crystal & space group & case & experiment & functional & remark & formation energy from the elements [eV per atom] \\
\hline
sodium lanthanum titanate & P4/mmm, #123 & - & - & DFT-PBEsol & - & -3.15 \\
NiAuSn6Bi2 & C2 & - & - & DFT-PBE & doubtful: it includes the strain energy of another functional's geometry & 0.01 \\
3R-gallium selenide & - & - & GaSe (phase not stated): formation enthalpy -35 kcal/mol (298 K, combustion calorimetry) & r2SCAN+rVV10 & doubtful: it includes the strain energy of another functional's geometry & -0.67 \\
cubic barium zirconate & - & - & formation enthalpy -1779.4 kJ/mol & DFT-r2SCAN & doubtful: it includes the strain energy of another functional's geometry & -3.59 \\
La2ScTiO6 & Fm-3m & - & - & MACE-MPA-0 (machine-learned potential) & - & -3.44 \\
elpasolite Cs₂LiLaI₆ & - & - & - & SevenNet-0 (machine-learned potential) & - & -1.63 \\
MgCo2O4 & Fd-3m & started as Fd-3m & - & WC & doubtful: it includes the strain energy of another functional's geometry & -1.71 \\
In8P5As2Sb & R3m & - & - & PBE+D3(BJ) & doubtful: it includes the strain energy of another functional's geometry & -0.14 \\
Ni5Se8 & C2/m & - & - & DFT (LDA) & doubtful: it includes the strain energy of another functional's geometry & -0.30 \\
ScP2S4Br & P4/mmm & - & - & DFT-r2SCAN & - & -0.52 \\
cryolite-type sodium hexafluoroindate & - & - & - & DFT-PBEsol & - & -2.69 \\
BiIn2SbTe6 & R3m & - & - & PBE+D4 & doubtful: it includes the strain energy of another functional's geometry & -0.21 \\